{"compound": "RbBeCl₃", "space_group": "C2/m", "system": "Ba on the Rb site (Ba_Rb), substitution level 1/6", "method": "MS-PBEl", "remark": "doubtful: it includes the strain energy of another functional's geometry", "substitution energy E_sub [eV]": 1.59}
{"compound": "RbKFe₂Se₄", "space_group": "C2", "system": "Sb on the Se site (Sb_Se) (5-fold site), substitution level 1/16", "method": "r2SCAN+rVV10", "substitution energy E_sub [eV]": 2.26}
{"compound": "hexagonal beta-CuCNS", "system": "Bi on the S site (Bi_S), substitution level 1/8", "method": "DFT (PBEsol)", "substitution energy E_sub [eV]": 2.28}
{"compound": "Sr₄HgPb₂", "space_group": "R-3m", "system": "Ge on the Pb site (Ge_Pb), substitution level 1/8", "method": "MACE-MPA-0 (machine-learned potential)", "substitution energy E_sub [eV]": 0.14}
{"compound": "Ir₃Ni₄", "space_group": "I4/mmm", "system": "Ru on the Ir site (Ru_Ir) (next to 8 Ir and 4 Ni), substitution level 1/15", "method": "PET-OMat-S (machine-learned potential)", "substitution energy E_sub [eV]": 0.00}
{"compound": "HfCoGe₂", "space_group": "P4/nmm", "system": "W on the Hf site (W_Hf), substitution level 1/8", "method": "r2SCAN meta-GGA", "substitution energy E_sub [eV]": 2.58}
{"compound": "HgZnSe2", "space_group": "I-42d", "system": "In substituting for Zn, 1 in 8", "method": "DFT (PBEsol)", "substitution energy E_sub [eV]": 0.75}
{"compound": "SnTe3", "space_group": "P4/mmm", "system": "Bi substituting for Sn, 1 in 8", "method": "r2SCAN+SOC", "remark": "doubtful", "substitution energy E_sub [eV]": 0.16}
{"compound": "AlB2-type tantalum diboride", "system": "Ca on the Ta site (Ca_Ta), substitution level 1/24", "method": "SOGGA", "remark": "doubtful: it includes the strain energy of another functional's geometry", "substitution energy E_sub [eV]": 0.64}
{"compound": "Sr₂IrNi₃Sn₄", "space_group": "P-4m2", "system": "Pd on the Ni site (Pd_Ni) (4-fold site), substitution level 1/12", "method": "BEEF-vdW", "remark": "doubtful: it includes the strain energy of another functional's geometry", "substitution energy E_sub [eV]": -0.83}
{"compound": "TaWS₃Se", "system": "Cl on the S site (Cl_S) (site 1 of 3) in a sheet, substitution level 1/18", "method": "DFT-LDA", "remark": "doubtful: it includes the strain energy of another functional's geometry", "substitution energy E_sub [eV]": -0.38}
{"compound": "BaPt₄Si₄", "space_group": "I4/m", "system": "La on the Ba site (La_Ba), substitution level 1/4", "method": "HSE06 hybrid DFT", "substitution energy E_sub [eV]": 0.01}
{"compound": "zinc-blende magnesium selenide", "system": "Cd on the Mg site (Cd_Mg), substitution level 1/27", "method": "AM05", "remark": "doubtful: it includes the strain energy of another functional's geometry", "substitution energy E_sub [eV]": 1.28}
{"compound": "beta-Mn₃Al₉Si", "system": "Mg on the Mn site (Mg_Mn), substitution level 1/6", "method": "SOGGA", "remark": "doubtful", "substitution energy E_sub [eV]": 2.31}
{"compound": "Ti₂TaW₂N₅", "space_group": "P3m1", "system": "C on the N site (C_N) (next to 3 Ta and 3 Ti), substitution level 1/20", "method": "SG4", "remark": "doubtful: it includes the strain energy of another functional's geometry", "substitution energy E_sub [eV]": 1.99}
{"compound": "Cr3Si-type Ta₃Pt", "system": "Cu on the Pt site (Cu_Pt), substitution level 1/8", "method": "DFT (PBEsol)", "substitution energy E_sub [eV]": 1.90}
{"compound": "InGa₄Al₃N₈", "space_group": "Pm", "system": "C on the N site (C_N) (site 3 of 8), substitution level 1/16", "method": "DFT-LDA", "remark": "doubtful: it includes the strain energy of another functional's geometry", "substitution energy E_sub [eV]": 4.76}
{"compound": "manganese distannide", "space_group": "I4/mcm", "system": "Lu on the Sn site (Lu_Sn), substitution level 1/16", "method": "r2SCAN meta-GGA", "remark": "doubtful", "substitution energy E_sub [eV]": -1.21}
{"compound": "Cs2KMoF6", "space_group": "Fm-3m", "system": "Ba substituting for Cs, 1 in 6", "method": "HSE06 hybrid DFT", "remark": "doubtful: the cell's symmetry or starting geometry may have kept it from a lower structure", "substitution energy E_sub [eV]": 1.20}
{"compound": "ScRuSi", "space_group": "P-62m", "system": "Bi on the Si site (Bi_Si) (9-fold site), substitution level 1/9", "method": "r2SCAN meta-GGA", "substitution energy E_sub [eV]": 1.84}
{"compound": "SrTaNO2", "space_group": "I4cm", "system": "Y substituting for Sr, 1 in 8", "method": "r2SCAN meta-GGA", "substitution energy E_sub [eV]": 0.13}
{"compound": "NbVCo₂Ge₂", "space_group": "Pm", "system": "Fe on the Co site (Fe_Co) (site 1 of 8), substitution level 1/16", "method": "r2SCAN meta-GGA", "substitution energy E_sub [eV]": 1.20}
{"compound": "MnAlSi", "space_group": "P4/nmm", "system": "Pb on the Al site (Pb_Al), substitution level 1/8", "method": "r2SCAN meta-GGA", "substitution energy E_sub [eV]": 2.41}
{"compound": "MgCd₃Hg₃S₇", "space_group": "P1", "system": "Cu on the Cd site (Cu_Cd) (site 1 of 3), substitution level 1/6", "method": "r2SCAN-L", "remark": "doubtful: it includes the strain energy of another functional's geometry", "substitution energy E_sub [eV]": 1.60}